First-principles data

orthorhombic CuSi3P4 [Fmm2]
functional: r2SCAN meta-GGA
average atomic basin volume of copper from Bader analysis: 13.9 Å3
average atomic basin volume of silicon from Bader analysis: 9.8 Å3
average atomic basin volume of phosphorus from Bader analysis: 25.0 Å3

CsAg2MoBr8 [P-1]
functional: r2SCAN+U+rVV10
average atomic basin volume of cesium from Bader analysis: 40.0 Å3
average atomic basin volume of silver from Bader analysis: 19.4 Å3
average atomic basin volume of molybdenum from Bader analysis: 15.0 Å3
average atomic basin volume of bromine from Bader analysis: 35.7 Å3

monoclinic AuZn2Ga [P21/m]
functional: r2SCAN meta-GGA
average atomic basin volume of gold from Bader analysis: 21.8 Å3
average atomic basin volume of zinc from Bader analysis: 14.4 Å3
average atomic basin volume of gallium from Bader analysis: 15.9 Å3

Mg4In3Ga3 [I-43d]
functional: r2SCAN meta-GGA
average atomic basin volume of magnesium from Bader analysis: 8.2 Å3
average atomic basin volume of indium from Bader analysis: 31.9 Å3
average atomic basin volume of gallium from Bader analysis: 30.1 Å3